Simulation summary

MACE-MPA-0 (machine-learned potential) gives the neutral B interstitial (B_{i}) in ordered W0.5Mo0.5N [P3m1, No. 156] (32-atom cell, from the pure elements) (remark: doubtful) an E_form of 3.79 eV.
PET-OMAD-S (machine-learned potential) predicts that the neutral C interstitial (C_{i}) in Hf2TiWSi8 [C222, No. 21] (24-atom cell, from the pure elements) has an E_form of 2.41 eV.